Calculated properties

compound; system; method; bulk resistivity at room temperature [μΩ-cm]; expt.
hcp Mg; +1.5% biaxial strain parallel to (0001); r²SCAN; 4; unstrained Mg (hcp, P63/mmc): resistivity 4.46 μΩ cm (273 to 293 K)